Q: What does RPBE//rev-vdW-DF2 give for IrCl₃ on the silicon-terminated IrSi(011) surface, Miller index referred to axes b < a < c (remark: the same calculation in rev-vdW-DF2 missed its lab check; a bond is so stretched that an adsorbate may be little more than its pieces; some starts fell apart, so it may be short-lived)?
A: The adsorption energy (negative if bound) is -3.36 eV and the formation energy (against Ir(s), HCl(g) and H2(g)) is -0.52 eV.

Task: estimate the ωB97M(2) with measured sublimation enthalpies and rev-vdW-DF2's formation energy of the solid result for the reaction CoH(PF3)4(g) + AlH3(N(CH3)3)(g) → CoAl(s) + N(CH3)3(g) + 4 PF3(g) + 2 H2(g) (remark: the same calculation in ωB97M-V missed its lab check).
Answer: reaction enthalpy at 298 K 3.04 eV

Q: What does PBEsol ΔSCF on HSE06 geometries give for an O atom (bonded to 2 Si at 1.61 to 1.62 Å with an angle of 135°; 3.0 Å from the defect's centre; 3.1 Å into the amorphous SiO2 from the interface) at an O vacancy with added 2 F (charge 0; 0.4 Å into the amorphous SiO2 from the interface) in a stack of model 2 of the SiO$_{2}$/Si(001) interface (remark: atoms' shifts narrowly missed their lab check; one small model of the interface)?
A: The core-level O 1s binding-energy shift (relative to the same atom without the defect) is 0.24 eV, the initial-state part of the O 1s shift (relative to the same atom without the defect) is 0.09 eV and the final-state (screening) part of the O 1s shift (relative to the same atom without the defect) is 0.15 eV.

Q: What does r²SCAN-D4//ωB97X-D3(BJ) give for GaBr⁻ formation by electron attachment to gas-phase GaOBr with loss of a neutral oxygen atom (remark: not checked against measurements)?
A: The thermochemical threshold energy at 0 K is 2.87 eV.

Task: estimate the HISS result for Mg on Zn's site next to a vacancy of O in InGaZnO4 [P2/m] (with its cations ordered, on the O site with 3 In + 1 Zn neighbours at a mean 2.12 Å, net spin 0 μB at charge +2 and 1 μB at charge +1) (remark: one charge is never the lowest (negative U); the pair isn't bound at some charges; such values missed their lab check).
Answer: relaxation energy (charge +2, from the geometry of charge +1) 1.17 eV, Huang Rhys factor (charge +2, from the geometry of charge +1) 46, effective phonon energy (charge +2, along the +2/+1 configuration coordinate) 21 meV, effective phonon energy (charge +1, along the +2/+1 configuration coordinate) 21 meV and emission width at 0 K (hole capture at charge +1) 0.46 eV

Task: estimate the HSE06-D3(BJ)//r²SCAN+rVV10 with a CCSD(T) cluster correction result for the etch step (*O)2Si(CH3)2 + HF(g) + HF(g) → (*O)2SiF(CH3) + CH4(g) + HF(g) (HF replacing CH3, with a second HF as the proton's relay) on amorphous SiO$_{2}$ surface bearing 4.1 Si-CH$_{3}$ groups per square nanometer (at the silicon atom that originally has 1.64 and 1.65 Å Si-O bonds and 1.84 and 1.85 Å Si-C bonds, losing the 1.85 Å bond, 1.45 nm² per cell) (remark: not checked against measurements; a better way to the gas may need less; may include the release of crowding strain; one patch of a glass that a learned potential made; one site of one small amorphous model).
Answer: desorption energy of both gaseous products 0.49 eV

Q: What does r²SCAN give for an ordered alloy with Sc substituting for 1 of 4 Ga atoms in GaN (gallium mononitride) [P6$_{3}$mc] (wurtzite, charge-neutral Ga$_{3}$ScN$_{4}$ supercell, space group P3m1, Sc occupying entire (0001) planes, uniaxial tension along [0001], other stress components relaxed)?
A: The strain energy (at 1% tensile strain) is 1.0 meV/atom, the strain energy (at 2.5% tensile strain) is 6.4 meV/atom, the strain energy (at 5% tensile strain) is 25.6 meV/atom, the strain energy (at 7.5% tensile strain) is 57.1 meV/atom, the strain energy (at 10% tensile strain) is 99.4 meV/atom and the strain energy (at 12.5% tensile strain) is 149.6 meV/atom.

Task: estimate the LC-ωPBE-D3(BJ)/SMD//B3LYP-D4 result for F⁻-promoted hydrolytic cleavage of the Si–N bond of Si(NH$_{2}$)$_{3}$-NH$_{2}$ (a cluster representing silicon nitride) in water (associative pathway, 3 additional explicit waters, etchant concentration 1 mol/L) (remark: this method missed its lab check).
Answer: Gibbs energy of the reactant complex relative to the separated reactants (25 °C) 22.0 kJ/mol, Gibbs energy of the first transition state relative to the separated reactants (Si-O forms, 25 °C) 92.1 kJ/mol, Gibbs energy of the intermediate relative to the separated reactants (adduct, 25 °C) 9.6 kJ/mol, Gibbs energy of the second transition state relative to the separated reactants (Si-N breaks, 25 °C) 27.8 kJ/mol and Gibbs energy of the product complex relative to the separated reactants (25 °C) -24.3 kJ/mol